First-principles data

Rb2LuGaBr5Cl (P1, no. 1) by DFT-HSE06 (remark: doubtful) => electron effective mass 0.63 m_e
Cs2ZnGeTe4 (I-42m, no. 121) by DFT-r2SCAN => electron effective mass 0.46 m_e
ordered LiBa0.5Sr0.5Sb (P-4m2, no. 115) by DFT-r2SCAN => electron effective mass 1.01 m_e
ordered In0.6Al0.4P0.8Sb0.2 (Imm2, no. 44) by DFT-HSE06 => electron effective mass 0.14 m_e
YInGaAlP4 (Pm, no. 6) by DFT-r2SCAN (remark: doubtful) => electron effective mass 0.20 m_e
lithium indium oxide (R-3m, no. 166) by v2-sregTM => electron effective mass 0.33 m_e
ordered AuGaS1.5Se0.5 (C2, no. 5) by DFT-PBEsol => electron effective mass 0.19 m_e
lithium stannate (Cmc21, no. 36) by WC => electron effective mass 0.44 m_e
K2PbSnP2 (P3m1, no. 156) by DFT-r2SCAN => electron effective mass 0.14 m_e
ordered InP0.75As0.25 (P3m1, no. 156) by DFT (LDA) => electron effective mass 0.03 m_e
B2Al4P5As (P3m1) by DFT-PBEsol => electron effective mass 0.40 m_e
MgPb2SnSeS3 (Pm, no. 6) by DFT-HSE06 => electron effective mass 0.22 m_e
CaBeSbH (P3m1, no. 156) by DFT (LDA) => electron effective mass 0.54 m_e
CsInCl2 (C2/c, no. 15) by DFT (LDA) => electron effective mass 0.52 m_e
CsRb3TlBr5 (P1, no. 1) by DFT-r2SCAN (remark: doubtful) => electron effective mass 0.67 m_e
BaZnOTe (Cmcm, no. 63) by DFT-r2SCAN (remark: doubtful) => electron effective mass 0.35 m_e